We ran DFT (PBEsol) on Pt₁₀GeSi₄ in C2/m and found that its calculated band gap is 0.00 eV.
We ran HISS on a Sn₂VBaF₈(010) slab in P1̄ (11.0 Å film) and found that its calculated band gap is 3.06 eV.
When Si₅C₃ in P3m1 is calculated with DFT (PBEsol), the calculated band gap is 0.00 eV.
When Nb₅TaS₈ in Pm is calculated with r2SCAN meta-GGA, the calculated band gap is 0.00 eV.
When a (110) slab of BiRb₃ (about 10 Å thick) is calculated with r2SCAN meta-GGA, the calculated band gap is 0.18 eV.
When InCs₂Br₅ in I4mm is calculated with PBE0, the calculated band gap is 4.59 eV.
When a Sn₆Cu₃Co(001) slab in P2₁/c (18.2 Å film) is calculated with r2SCAN meta-GGA, the calculated band gap is 0.00 eV.
We ran sX-LDA on IrSbP in P2₁/c and found that its calculated band gap is 0.84 eV.
We ran r2SCAN meta-GGA on NiMn₃P₄ in Pm and found that its calculated band gap is 0.00 eV.
When Al4As3Sb in Pm is calculated with r2SCAN meta-GGA, the calculated band gap is 1.32 eV.
We ran r2SCAN meta-GGA on KRbCoF6 in F-43m (remark: doubtful) and found that its calculated band gap is 0.92 eV.
When V₂Te₃ in R3̄ is calculated with HISS (remark: not the ground state), the calculated band gap is 0.00 eV.
When a Li₂RbF₃(100) slab in Immm (3.8 Å film) is calculated with r2SCAN+SOC, the calculated band gap is 6.65 eV.
We ran HSE03 on a SnCaBa(001) slab in Pnma (19.1 Å film) and found that its calculated band gap is 0.55 eV.
We ran HSE06 hybrid DFT on the (11-20) surface of MgZrSe2 in P63/mmc (9.3 Å film) (remark: doubtful: the gap is so narrow that the bands may be crossed or inverted) and found that its calculated band gap is 0.11 eV.
We ran HSE06 hybrid DFT on the (010) surface of Sc2PtSn in P21/m (4.4 Å film) and found that its calculated band gap is 0.20 eV.
When a FeSrBa₂O₆(100) slab in I4/m (5.9 Å film) is calculated with HSEsol, the calculated band gap is 1.17 eV.
When Pt₃Rh₂ in I4/mmm is calculated with HSE03, the calculated band gap is 0.00 eV.
When a TiWO₄(110) slab in I4₁md (7.1 Å film) is calculated with HSE06 hybrid DFT (remark: doubtful), the calculated band gap is 0.28 eV.
We ran r2SCAN+SOC on the (110) surface of Ta3V2C5 in I4/mmm (8.7 Å film) and found that its calculated band gap is 0.00 eV.
We ran HISS on the (11-20) surface of ZnSe in R3m (8.0 Å film) and found that its calculated band gap is 3.43 eV. In the lab, bulk ZnSe (sphalerite, F-43m) shows a band gap of 2.58 eV (at Γ).
We ran HSE06 hybrid DFT on Mg₂Ba₂AsPO in Cmcm and found that its calculated band gap is 0.99 eV.
When an Al₃PAs₂(100) slab in Cmc2₁ (11.9 Å film) is calculated with HSE12, the calculated band gap is 2.62 eV.
We ran QSGW on Sn₂GeSiO₈ in P2/m and found that its calculated band gap is 4.94 eV.